DFT results

SrTiSn3 (P63/mmc), (11-20) surface, 6.9 Å film | vdW-DF-cx | electron work function 3.97 eV
IrAl₂ (No. 189), (101̄0) facet, slab thickness = 12.3 Å | TM | electron work function 4.70 eV
Sc5Co (C2/m), (100) surface, 15.2 Å film | DFT (r2SCAN) | electron work function 3.18 eV
ZrTaIr₂ (No. 123), (110) facet, slab thickness = 6.3 Å | hybrid DFT (HSE06) | electron work function 4.16 eV
LaIr2GaGe (P4/nmm), (100) surface, 6.3 Å film | DFT (PBEsol) | electron work function 4.00 eV
Hf2Ti3Ge4 (P21/c), (010) surface, 10.3 Å film | EV93 | electron work function 3.00 eV
Sc₂Bi₂Sb₂Te₉, neutral Sb-on-Te antisite defect (site 8 of 9) in a sheet, 30-atom simulation cell | hybrid DFT (HSE06) (remark: doubtful) | electron work function 5.56 eV
Zn₂SnAs₃ (No. 9), (010) facet, slab thickness = 12.2 Å | DFT (LDA) | electron work function 5.24 eV
W3MoC4 (Imm2), (100) surface, 7.2 Å film | r2SCAN+SOC | electron work function 4.60 eV
LuPb₂ (No. 139), (100) facet, slab thickness = 7.7 Å | vdW-DF2 | electron work function 3.50 eV
Ti₂GeN (No. 166), (112̄0) facet, slab thickness = 9.0 Å | r2SCAN+SOC | electron work function 3.35 eV
Hf₂PdSi₂ (No. 12), (010) facet, slab thickness = 7.8 Å | hybrid DFT (HSE06) | electron work function 4.28 eV
Sn₅Se₅S (No. 12), (100) facet, slab thickness = 12.2 Å | r2SCAN-L | electron work function 5.15 eV
CoPt (No. 160), (112̄0) facet, slab thickness = 5.3 Å | DFT (r2SCAN) | electron work function 4.91 eV
TiMnRuSn (F-43m), (110) surface, 8.7 Å film | DFT (PBEsol) | electron work function 4.42 eV
ZrIr2 (I41/amd), (001) surface, 18.5 Å film | r2SCAN+SOC | electron work function 4.65 eV
AgNiO₂ (No. 15), (001) facet, slab thickness = 9.9 Å | DFT (r2SCAN) | electron work function 5.05 eV
HfTaGe (No. 129), (100) facet, slab thickness = 9.5 Å | hybrid DFT (HSE06) | electron work function 4.28 eV
TiTaSn, thin (001)-oriented layer, thickness ≈ 7 Å, Pb substituted for the outermost Sn | HISS | electron work function 4.13 eV
Ta₂RuNiSn₂ (No. 122), (110) facet, slab thickness = 4.3 Å | DFT (PBEsol) | electron work function 4.40 eV
FeCoPt (No. 187), (112̄0) facet, slab thickness = 10.2 Å | DFT (r2SCAN) | electron work function 4.86 eV
Cs₂CrF₆, thin (110)-oriented layer, thickness ≈ 13 Å, Br substituted for the outermost F | DFT (PBEsol) | electron work function 5.93 eV
HfAlC₂ (No. 123), (110) facet, slab thickness = 13.5 Å | r2SCAN+SOC | electron work function 4.32 eV
CaRh₂Al₂ (No. 127), (100) facet, slab thickness = 11.1 Å | WC | electron work function 4.12 eV
ScPo (P63/mmc), (11-20) surface, 6.0 Å film | hybrid DFT (HSE06) (remark: doubtful: this k-mesh is coarse for a metal) | electron work function 3.25 eV
Ti₄GaGeN₂ (No. 187), (112̄0) facet, slab thickness = 6.0 Å | DFT (PBEsol) | electron work function 3.55 eV
Au₆AgIn₂ (No. 136), (100) facet, slab thickness = 4.4 Å | DFT (r2SCAN) | electron work function 4.42 eV
PdTeI (No. 131), (001) facet, slab thickness = 5.6 Å | hybrid DFT (HSE06) | electron work function 5.12 eV
CoCu8 (I4/mmm), (001) surface, 3.6 Å film | HSE12s (remark: doubtful: the k-mesh, or the interpolation on it, may be too coarse) | electron work function 4.41 eV
CaMnIrGe₂ (No. 119), (100) facet, slab thickness = 6.0 Å | r2SCAN+rVV10 | electron work function 3.92 eV
Ba₂Sr₇, thin (101̄1)-oriented layer, ≈10-Å-thick layer, film plane {811} in the underlying cubic frame, outermost Sr exchanged for Ca | DFT (r2SCAN) | electron work function 2.56 eV
Y₂AuCuSi₂ (No. 187), (112̄0) facet, slab thickness = 6.3 Å | SOGGA | electron work function 4.20 eV